Calculated properties

| Compound | Case | Theory | Average distance between the defect Al atom and 4 neighboring O atoms [Å] |
|---|---|---|---|
| zircon-type hafnium silicate | Ti_Hf–Al_Si center, Cs-symmetric defect, net charge -1 | HSE06 at r2SCAN's lattice | 1.736 |